First-principles data

[PBE0-D3(BJ)] gas-phase reaction CH2CHCCH → CHCHCCH + H (remark: not checked against measurements): reaction enthalpy at 298 K = 458.7 kJ mol⁻¹, ΔS_rxn (298 K, 1 bar) = 120 J/(mol K)
[PBE0-D3(BJ)] gas-phase reaction Ru(EtCp)2 + H2O → Ru(EtCp)(OH) + EtCpH (remark: not checked against measurements): reaction enthalpy at 298 K = 269.7 kJ mol⁻¹, ΔS_rxn at 298 K and 1 bar = 68 J/(mol K)
[ωB97M-V//ωB97X-D3(BJ)] insertion reaction Al(CH3)2Cl + SiCl2 → Al(SiCl3)(CH3)2 in the gas phase: enthalpy of reaction at 298 K = -61.9 kJ mol⁻¹, free enthalpy of reaction Δ_rG at 100 °C and 1 bar = 1.0 kJ mol⁻¹, free enthalpy of reaction Δ_rG at 200 °C and 1 bar = 18.9 kJ mol⁻¹, free enthalpy of reaction Δ_rG at 300 °C and 1 bar = 36.8 kJ mol⁻¹, free enthalpy of reaction Δ_rG at 400 °C and 1 bar = 54.7 kJ mol⁻¹
[r²SCAN-D4//PBE0-D3(BJ)] gas-phase reaction SiH2Br2 → SiH2Br + Br (remark: not checked against measurements): reaction enthalpy at 298 K = 373.9 kJ mol⁻¹